When an O atom (in Cl4HOSi2; bonded to H and Si; accepting an H bond from O, donating an H bond to O) of the adsorbed product of the step O-Si(SiCl3)Cl2* + H2O → O-Si(SiCl3)Cl(OH)* + HCl (earlier: Si2Cl6 binds at O-H and loses Cl as HCl; SiCl3 = trichlorosilyl) on α-cristobalite SiO2(101) with 4.9 single silanols per nm² (coverage 0.61 per nm²) is calculated with PBEsol ΔSCF on r²SCAN+rVV10 geometries (remark: its lab check passed, but had no case like this; the product may have lower forms), the EB(O 1s) (adsorbate-free surface E_vac = 0, calibrated to one experimental line) is 538.45 eV and the O 1s binding energy shift relative to the substrate peak is 0.51 eV.
We ran r²SCAN ΔSCF on r²SCAN+rVV10 geometries on a surface O atom (bonded to H and Hf, and to Si of the adsorbate; 0.1 Å above the adsorbate-free surface's top heavy atom) beside reacted SiCl2 (split into ClSi (on Hf and O) and Cl (on Hf)) on hydroxylated monoclinic HfO2(-111), with 2.3 terminal OH and 2.3 bridging OH per nm² (coverage 0.76 per nm²) (remark: its lab check passed, but had no case like this; other products may be lower) and found that its EB(O 1s) (adsorbate-free surface E_vac = 0, calibrated to one experimental line) is 538.09 eV, its O 1s binding energy shift relative to the substrate peak is 2.89 eV, its O 1s CLS in the initial-state approximation, relative to the substrate peak is 1.69 eV and its core-hole screening contribution to the O 1s BE shift relative to the substrate signal is 1.20 eV.
When a surface O atom (bonded to H and 2 Al, and to Sn of the adsorbate; donating 2 H bonds to O; 0.1 Å above the adsorbate-free surface's top heavy atom) beside intact adsorbed Sn(OMe)4 on hydroxylated α-Al2O3(0001), with 15.3 bridging OH per nm² (coverage 0.73 per nm²) is calculated with HSE06 ΔSCF on r²SCAN+rVV10 geometries (remark: its lab check passed, but had no case like this), the EB(O 1s) (adsorbate-free surface E_vac = 0, calibrated to one experimental line) is 536.57 eV and the O 1s binding energy shift relative to the substrate peak is 2.42 eV.